Simulation summary

At the r²SCAN+U level, Li$_{4}$MoO$_{5}$ [P$\bar{1}$, No. 2] shows an enthalpy of formation of -2.25 eV atom⁻¹.
According to DFT-r2SCAN, D019 MoRh3 [P63/mmc] has an enthalpy of formation of -0.26 eV atom⁻¹.
At the r²SCANh level, Be3MoN4 [Pmn21] shows a magnetic moment of 0.00 μB/atom.
According to DFT-PBEsol, Zn$_{3}$Re$_{4}$Si$_{5}$O$_{6}$N$_{10}$(010) surface [Pm, No. 6] has a surface energy γ of 2.50 J/m2.
According to a learned potential, on slabs that it relaxed and DFT didn't, Ni$_{7}$Zn$_{4}$Te$_{2}$ [P4mm, No. 99] has an average surface energy of the equilibrium crystal shape from slabs relaxed with a machine-learned potential rather than DFT of 1.08 J/m2, an area fraction of the dominant facet family in the Wulff shape (MLIP-relaxed slabs, no DFT relaxation) of 49 %, a flatness of the equilibrium crystal shape from slabs relaxed with a machine-learning potential rather than DFT of 2.28, an equilibrium morphology elongation (slabs optimised with an ML potential, not with DFT) of 1 and a Wulff shape sphericity (MLIP-relaxed slabs, no DFT relaxation) of 0.83.
According to DFT-r2SCAN, ScHfTi$_{2}$N$_{4}$ [R$\bar{3}$m, No. 166] has a shear modulus G of 183 GPa and a Young's modulus E of 447 GPa.
According to r²SCAN+rVV10, CsNbWO$_{5}$F$_{2}$(010) surface [Pmn2$_{1}$, No. 31] has a valence band maximum below the vacuum level of 4.37 eV.
At the DFT-r2SCAN level, Hf3Zr5O15 [Fmm2] shows a magnetic moment of 0.00 μB/atom.
According to r²SCAN+rVV10, K3TlNbO3F3 [I4mm] has a cell volume per atom of 17.0 Å^3/atom.
According to r²SCAN+rVV10, the (110) surface of Al4Sb3As [Pmn21] has a surface energy γ of 0.72 J/m2.
At the DFT-r2SCAN level, the (110) surface of BaTiO3 [C2221] shows a valence band maximum below the vacuum level of 4.41 eV.
According to DFT-r2SCAN, InSn2I5 [Cmcm] has a cell volume per atom of 47.5 Å^3/atom.